Calculated properties

rhombohedral Ga$_4$BNP$_4$ (space group No. 160)
functional: MACE-MPA-0 (machine-learned potential)
formation energy: -0.19 eV per atom

Ta2PdSb3 (space group P-4m2)
functional: PET-OMat-S (machine-learned potential)
remark: without LO-TO splitting
highest zone-center phonon: 196 cm⁻¹

rhombohedral AgPt$_2$IrO$_6$ (space group No. 146)
functional: DFT-r2SCAN
formation energy: -0.40 eV per atom

La2Zr2S7 (space group Fd-3m)
functional: DFT-HSE06
computed smallest direct gap: 2.311 eV